At the r2SCAN level, the (201) surface of tetragonal SrPd₄Si₂ (P4₂/mnm, no. 136) shows a surface formation energy of 1.19 J/m2.
At the r2SCAN level, the (120) surface of wurtz-stannite Li₂CdSiS₄ shows a surface formation energy of 0.33 J/m2.